With MACE-MPA-0 (machine-learned potential), we obtain for CuMg2GaTe4 (I-42m, #121) an energy of formation of -0.58 eV/atom.
With OFR2, we obtain for NiZn2Al (P63/mmc) a volume of 13.4 Å³/atom.
With PET-OMAD-S (machine-learned potential), we obtain for Ti3VC2N2 (R-3m) a lowest optical phonon at the zone centre (negative if imaginary) of 165.1 cm⁻¹.
With DFT-PBEsol, we obtain for Sc2PtGa (P4/mmm, #123) a volume of 17.7 Å³/atom.
With DFT-r2SCAN, we obtain for FeSnAl (I4mm, #107) a net moment of 0.34 μB/atom.
Calculations on antiperovskite Sr3SnO (Pm-3m) (-2% biaxial strain in the (001) plane) with DFT (LDA) yield an energy relative to the unstrained cell of 8.135 meV/atom and a mean in-plane stress, positive in tension of -2.711 GPa.
Calculations on Ru6Zn5P (Immm, #71) with DFT-PBEsol yield a density of states within about 0.4 eV of the Fermi level of 1.040 states/eV per atom, a shear modulus (Hill average) of 72.15 GPa, a Young's modulus (Hill average) of 193.6 GPa, a Poisson's ratio (Hill average) of 0.342, a longitudinal speed of sound in a polycrystal of 5.415 km/s and a transverse speed of sound in a polycrystal of 2.657 km/s.
Calculations on Na4CaBi2 (R-3m, #166) with PET-MAD-S 1.6 (machine-learned potential) yield a shear modulus (Hill average) of 13.31 GPa, a Young's modulus (Hill average) of 33.44 GPa, a Poisson's ratio (Hill average) of 0.256, a longitudinal speed of sound in a polycrystal of 3.057 km/s, a transverse speed of sound in a polycrystal of 1.750 km/s and an elastic Debye temperature of 186.2 K.